{"formula": "bare (100) face of TiN", "case": "bis(cyclopentadienyl)ruthenium adsorbed on a full inhibitor layer of butanal (bound by butanal → C4H7O* + ½ H2; 5.6 per nm²), in-plane cell area 1.78 nm²", "xc": "transition-state theory on optB88-vdW//r2SCAN+rVV10", "remark": "not checked against measurements; with estimated vibrations", "Arrhenius activation energy of molecular desorption at 250 °C [eV]": 0.66, "log10 of the rate coefficient for molecular desorption in s⁻¹ at 150 °C": 8.4, "log10 of the rate coefficient for molecular desorption in s⁻¹ at 250 °C": 9.9, "log10 of the rate coefficient for molecular desorption in s⁻¹ at 350 °C": 10.9}
{"formula": "the gas-phase reaction TiCp2(NMe2)2 → TiCp2(NMe2) + NMe2", "xc": "a collision-limit estimate on ωB97M-V//PBE0-D3(BJ)", "remark": "not checked against measurements", "upper-bound log10 k(p→∞) at 200 °C, with k in s⁻¹": 2.9, "upper-bound log10 k(p→∞) at 300 °C, with k in s⁻¹": 5.9, "upper-bound log10 k(p→∞) at 400 °C, with k in s⁻¹": 8.0}
{"formula": "HF(a) → F(a) + H(a) step on a hexagonal MoSi2(10-11) slab terminated by Si", "xc": "rev-vdW-DF2", "remark": "this method missed its lab check", "activation barrier relative to the adsorbed reactant [eV]": 0.37, "transition-state energy relative to the gas-phase reactant [eV]": 0.13}
{"formula": "single gas-phase pair of neutral F and Zr atoms", "case": "lowest-energy state found, with respect to the isolated atoms", "xc": "scalar-relativistic PBE0", "remark": "not checked against measurements", "pair interaction energy at an interatomic distance of 0.15 Å [eV]": 11789.0, "pair interaction energy at an interatomic distance of 0.2 Å [eV]": 6925.1, "pair interaction energy at an interatomic distance of 0.25 Å [eV]": 4356.5, "pair interaction energy at an interatomic distance of 0.3 Å [eV]": 2850.9, "pair interaction energy at an interatomic distance of 0.35 Å [eV]": 1937.8, "pair interaction energy at an interatomic distance of 0.4 Å [eV]": 1366.6}
{"formula": "single gas-phase pair of neutral Li and Ne atoms", "case": "spin treatment: unrestricted, state: lowest found", "xc": "scalar-relativistic r2SCAN", "difference between the numbers of majority- and minority-spin electrons at 0.6 Å": 1, "difference between the numbers of majority- and minority-spin electrons at 0.7 Å": 1, "difference between the numbers of majority- and minority-spin electrons at 0.8 Å": 1, "difference between the numbers of majority- and minority-spin electrons at 0.9 Å": 1, "difference between the numbers of majority- and minority-spin electrons at 1 Å": 1, "difference between the numbers of majority- and minority-spin electrons at 1.1 Å": 1}
{"formula": "bare Ru(0001) surface", "case": "ordered monolayer of the carboxylic acid C13H23F3O2 (R-COOH → RCOO* + ½ H2, R = 12,12,12-trifluorododecyl), 3.17 molecules/nm², 1 per cell", "xc": "rev-vdW-DF2", "remark": "this kind of calculation missed its lab check; such tilts were far too large", "tail tilt angle θ from the surface normal [degrees]": 56}
{"formula": "the gas-phase reaction MoOF4 + SiH(OSiH3)3 → MoH(OSi(OSiH3)3)F4", "case": "second reactant: a molecular model of a hydride; surface modeled: silica", "xc": "ωB97X-D3(BJ)", "entropy of reaction at 298 K and 1 bar [J/(mol K)]": -182.4, "ΔZPVE from reactants to products [kJ mol⁻¹]": 7.0}
{"formula": "wurtzite AlN", "sg": "P6_3mc", "case": "Ge substituting for N (Ge_N), spin-polarized, total moment 1 μB at charge state +4 and 2 μB at charge state +3", "xc": "HSE06 hybrid DFT", "remark": "one charge is never the lowest (negative U); an unsure charge correction", "(3+/4+) thermodynamic transition level above the valence band edge [eV]": 0.74, "(3+/4+) thermodynamic transition level below the conduction band edge [eV]": 4.86}